Computed values

Crystal & Space group & Method & Result \\
\hline
BiAuS2 & R-3m & r²SCAN+rVV10 & formation energy -0.21 eV/atom \\
MnScGe$_{2}$ & Pbam & DFT-r2SCAN & log-log slope of magnetic moment versus volume 1.27; bulk modulus under hydrostatic loading 80.7 GPa \\
TaMgF$_{6}$ & P$\bar{1}$ & DFT-r2SCAN & ⟨V$_{Bader}$⟩(Mg) 4.5 Å³; ⟨V$_{Bader}$⟩(Ta) 11.3 Å³; ⟨V$_{Bader}$⟩(F) 15.5 Å³ \\
CeLaSbO$_{2}$ & I4mm & DFT-HSE06 & largest absolute integrated magnetization in any Ce atomic sphere 0.84 μ_B \\